Ta₃Mo₅ in #69
functional: PET-MAD-S 1.6 (machine-learned potential)
bulk elastic modulus: 174 GPa

Zn₃Cu in #47
functional: PET-OMAD-S (machine-learned potential)
bulk elastic modulus: 101 GPa

Ag₂ZnSiSe₂S₂ in #7
functional: PET-OMat-S+D3(BJ) (machine-learned potential)
ΔE_f: -0.43 eV per atom

YSeF in P4/nmm
functional: HSE06
remark: doubtful
hole conductivity effective mass (directional harmonic mean): 0.520 m0

LaNi4Ge in Cmmm
functional: PBEsol
average DOS within approximately ±0.4 eV of the Fermi level: 0.649 states/eV per atom

Hg4S3Se in I4/mmm
functional: MS-PBEl
computed E_gap: 0.00 eV

V₃Mo₂ in #166
functional: SCAN
average DOS within approximately ±0.2 eV of the Fermi level: 0.806 states/eV per atom

MgRuIrGe in #216
functional: HSE06
computed E_gap: 0.00 eV

Rb₄PdPtSe₄ in #12
functional: HLE16
conduction-band effective mass: 0.87 m0

K₃Cu₃As₂ in #166
functional: DSH
computed E_gap: 2.61 eV

Fr₂AgAu₅S₄ in #2
functional: PBEsol
relative permittivity ε_r (electronic contribution, averaged over directions): 5.810
n_avg (long-wavelength limit, mean over directions): 2.410

SrNi₂As₂ in #139, (100) in-plane biaxial strain of -1.5%
functional: PBEsol
remark: without LO-TO splitting
highest optical phonon frequency at Γ: 251 cm^-1